GeSSe<sub>3</sub>Sn (Pm) by optB88-vdW => alloy formation enthalpy from the P2/m parent compounds SnGeSe<sub>4</sub> and SnGeS<sub>4</sub> 11.20 meV atom⁻¹
GeS<sub>3</sub>SeSn (Pm) by r²SCAN+D3(BJ) (remark: doubtful: it includes the strain energy of another functional's geometry) => alloy formation enthalpy from the P2/m parent compounds SnGeSe<sub>4</sub> and SnGeS<sub>4</sub> 3.138 meV atom⁻¹